Computed values

* amorphous In-Ga-Zn oxide (In:Ga:Zn = 4:1:1), In atom (bonded to 6 O; 3.92 Å from the defect) at an O vacancy (charge 0; the missing O was bonded to 2 In and 1 Ga; nearest metals In at 1.6 Å, In at 1.8 Å, Ga at 2.8 Å, In at 3.2 Å and In at 3.9 Å): r²SCAN (remark: such values missed their lab check, which had only other elements; a learned potential made the glass; includes a lasting rearrangement of the glass) quadrupole coupling C_Q of ¹¹⁵In 241 MHz, field-gradient asymmetry η 0.73
* dissociative electron attachment to gas-phase AlCl(NiPr₂) yielding Cl⁻ and Al(NiPr₂): r2SCAN-D4//ωB97X-D3(BJ) (remark: not checked against measurements) thermochemical threshold energy at 0 K 0.04 eV
* surface step CH$_4$(ads) → CH$_3$(ads) + H(ads) on CsCl-structured RuSi(110) with mixed Ru/Si termination: RPBE//rev-vdW-DF2 (remark: not checked against measurements) reaction energy (each species adsorbed separately) 0.87 eV
* 4H-SiC, aluminum atom occupying a silicon lattice site, 4H polytype, Si(h) site, q = -1, no phonon-carrier scattering, defect concentration 1×10²⁰ cm⁻³, directionally averaged: r2SCAN + T-matrix and Boltzmann transport (remark: this method missed its lab check on dopants that give free carriers; the defect's scattering is probably a little low) lattice thermal conductivity at 300 K (with only the defect's force-constant change) 381 W/(m K)
* elementary step CH$_2$NH* + * → CH$_2$N* + H* on θ-CuAl$_2$(001) with Al termination: rev-vdW-DF2 (remark: this method missed its lab check) activation barrier from the adsorbed reactant 1.38 eV, energy of the transition state relative to the gas-phase reactant -1.16 eV
* ordinary Ga–O bond in the vicinity of the interface of amorphous HfO$_2$ on amorphous InGa$_3$Zn$_2$O$_8$, 2.2 Å into the amorphous InGa3Zn2O8 from interface 1, total charge 0, reaction: Ga-O + NH3 → Ga-NH2 + H-O: RPBE + transition-state theory with a kT/h prefactor (remark: one path at one site in one model; more than one step, with one saddle converged; no saddle lies above both ends; not checked against measurements) log10 of the zero-point-corrected forward rate per second (at 125 °C) 1.7, log10 of the zero-point-corrected forward rate per second (at 400 °C) 6.5
* hydrogenated amorphous silicon carbonitride (SiCN:H) with 39% H (modelled as Si36N22C28H54), reaction Si-H + HF → Si-F + H2 of one molecule with one Si-H bond, at the bond with the lowest transition state found: rev-vdW-DF2 on r2SCAN+rVV10 geometries (remark: barely checked against measurements; the glass is a bond-switching model; probably about 0.2 eV too low, to judge by coupled cluster on molecules) activation barrier (from the molecule's lowest state beside the bond) 0.87 eV
* gas-phase reaction RuCl3 → RuCl2 + Cl: a collision-limit estimate on PBE0-D3(BJ) (remark: not checked against measurements; spin-orbit coupling is treated only roughly) log10 of an upper bound on the high-pressure rate constant in s⁻¹ (200 °C) -11.5, log10 of an upper bound on the high-pressure rate constant in s⁻¹ (300 °C) -6.8, log10 of an upper bound on the high-pressure rate constant in s⁻¹ (400 °C) -3.5
* surface reaction RuOF_ads → RuO_ads + F_ads on Ru(0001) with 5.9 × 10¹⁴ cm⁻² of preadsorbed I, cell cross-section 1.02 nm^2: r2SCAN+rVV10//rev-vdW-DF2 (remark: the same calculation in rev-vdW-DF2 missed its lab check on clean surfaces' barriers; the barrier may be too low, as DFT didn't follow the whole path) activation barrier from the adsorbed reactant 0.73 eV, reverse activation barrier from the separately adsorbed products 1.15 eV, energy of the transition state less that on the clean surface, both relative to the gas 0.99 eV
* IrO$_2$ [P4$_2$/mnm, tetragonal]: r2SCAN+rVV10 on rescaled r2SCAN geometries formation energy -0.94 eV/atom; vs observed: formation enthalpy = -242.7 kJ/mol, or -0.8385 eV/atom (298.15 K)
* HfO2 on Ga-terminated GaAs(001), model's 40 As atoms bonded to four Ga in the GaAs in a stack: PBEsol on HSE06 geometries (remark: atoms' shifts narrowly missed their lab check; one small model of the interface) mean initial-state As 3d binding-energy shift (relative to the mean line inside the GaAs) -0.04 eV, lowest initial-state As 3d binding-energy shift (relative to the mean line inside the GaAs) -0.33 eV, highest initial-state As 3d binding-energy shift (relative to the mean line inside the GaAs) 0.06 eV
* MoO(CH$_2$CHCH$_2$)* on Mo(110): rev-vdW-DF2 C-H bond length within the adsorbate 1.14 Å, Mo-O bond length within the adsorbate 2.07 Å
* ScAl [Pm$\bar{3}$m, cubic], vacancy on the scandium sublattice: r²SCAN (remark: this method missed its lab check on diffusion in compounds) effective formation energy (stoichiometric crystal at 300 °C) 0.74 eV
* amorphous Al2O3 with 7.2 OH per nm², F atom (bonded to C, and to Al of the surface) of intact adsorbed CH3F, coverage 0.90 per nm²: PBEsol ΔSCF on r2SCAN+rVV10 geometries (remark: its lab check passed, but had no case like this; one small patch, and a learned potential made the glass; the surface is metastable, as it has a lower form) core-level F 1s binding energy (from the vacuum level of the adsorbate-free surface, calibrated to one measured line) 693.27 eV
* ligand dissociation AlH(N(CH$_3$)$_3$)* → AlH* + N(CH$_3$)$_3$* on the Al/Co-terminated (110) facet of CoAl: r2SCAN+rVV10//rev-vdW-DF2 (remark: the same calculation in rev-vdW-DF2 missed its lab check; the slab's lower magnetic state isn't used; further bonds break past the saddle) activation barrier from the adsorbed reactant 1.52 eV
* V_O–N complex near the a-SiO$_2$/a-InGaZnO$_4$ interface, model 2, z = 0.5 Å into amorphous SiO$_2$, with z = 0 at interface 2: r²SCAN (remark: one site in one model; not checked against measurements) binding energy (positive if bound) relative to a free N atom (charge +1 before and after) 4.46 eV
* CHCHCHCCH(ads) → CHCHCCH(ads) + CH(ads) on IrSi(011) with Si termination, axes b < a < c: optB88-vdW//rev-vdW-DF2 (remark: not checked against measurements) reaction energy (each species adsorbed separately) 0.73 eV
* GaEt3 adsorbed on Si0.5Ge0.5(100)-(2×1), with one H on each dimer atom, coverage 0.82 per nm², intact: r2SCAN+rVV10 (remark: not checked against measurements; one random arrangement of the alloy) adsorption energy (negative if bound) -0.66 eV
* gas-phase reaction SbMe2F → SbMe2 + F: a collision-limit estimate on ωB97M-V//PBE0-D3(BJ) (remark: not checked against measurements) log10 of an upper bound on the high-pressure rate constant in s⁻¹ (200 °C) -33.6, log10 of an upper bound on the high-pressure rate constant in s⁻¹ (300 °C) -24.9, log10 of an upper bound on the high-pressure rate constant in s⁻¹ (400 °C) -18.7
* amorphous InGaZnO4 (cooled at 3 K/ps), In atom (neighbours O at 2.05, 2.07, 2.13, 2.30, 2.39 and 2.51 Å; nearest metal Zn at 2.94 Å; 2.57 Å from the defect) at an O vacancy (charge +2; the missing O was bonded to 3 In; nearest metals In at 2.3 Å, In at 2.6 Å, In at 2.7 Å, Ga at 2.8 Å and Ga at 3.1 Å): LAK on r2SCAN geometries (remark: such values missed their lab check, which had only other elements; a learned potential made the glass; the sign means little, as η is near 1) quadrupole coupling C_Q of ¹¹⁵In 351 MHz, field-gradient asymmetry η 0.95
* gas-phase reaction Hf(CH3)2Cp2 + HOSiH2OSiH2OH → Hf(OSiH2OSiH2OH)(CH3)Cp2 + CH4, path: proton relay through the neighboring OH; second reactant: a molecular model of a pair of neighbouring silanols; surface modeled: silica: PBE0-D3(BJ)//ωB97X-D3(BJ) (remark: not checked against measurements; the direct proton transfer may be lower) activation enthalpy at 298 K (from separated reactants, singlet path) 1.9 kJ/mol
* F on O's site in amorphous In-Ga-Zn oxide (In:Ga:Zn = 1:4:1), at an O site originally bonded to Ga at 1.87 Å, Ga at 2.10 Å, In at 2.18 Å, Fermi level at the conduction band minimum, against ½F2 and ½O2: HISS (remark: a learned potential made the glass; not checked against measurements; one site in one model) formation energy (charge +1) -1.19 eV, formation energy (charge -1) 0.19 eV
* monoclinic HfO$_2$, fluorine atom occupying an oxygen lattice site neighboring a fluorine atom occupying an oxygen lattice site, ground-state configuration in each charge state: HSE06 (remark: the supercell may bias an open shell's anisotropy; not checked against measurements) transition level above the valence band top at a hydrostatic volume change of -1.5% (0/-1) 5.525 eV, transition level above the valence band top at a hydrostatic volume change of +1.5% (0/-1) 5.466 eV, transition level above the valence band top at -2% biaxial strain in the (001) plane (0/-1) 5.579 eV, transition level above the valence band top at +2% biaxial strain in the (001) plane (0/-1) 5.434 eV, transition level above the valence band top at -1% strain under uniaxial stress along [100] (0/-1) 5.536 eV, transition level above the valence band top at +1% strain under uniaxial stress along [100] (0/-1) 5.442 eV
* CH$_3$C(CH$_2$)(CH$_3$)N* → CH$_3$C(CH$_2$)CH$_3$* + N* on the Si-terminated tetragonal WSi$_2$(112) surface: harmonic transition-state theory on r2SCAN+rVV10//rev-vdW-DF2 (remark: the same calculation in rev-vdW-DF2 missed its lab check on barriers) log10 of the forward rate constant in s⁻¹ (200 °C) 6.3, log10 of the forward rate constant in s⁻¹ (300 °C) 7.7, log10 of the forward rate constant in s⁻¹ (400 °C) 8.6, log10 of the backward rate constant in s⁻¹ (300 °C, per site at unit coverages) 7.9